Formula, Space group, Theory, Remark, Result
orthorhombic Pb2Cd3Pt3, No. 25, DFT-PBEsol, -, density 13.70 g/cm³; mean distance to the nearest neighbour 2.818 Å; lattice constant a 4.302 Å; lattice constant b 6.018 Å; lattice constant c 6.258 Å; mean distance from the Pb site to its 12 nearest neighbours 3.206 Å
monoclinic As2S3, No. 12, r2SCAN+D3(BJ), without LO-TO splitting, highest zone-center phonon 357 cm-1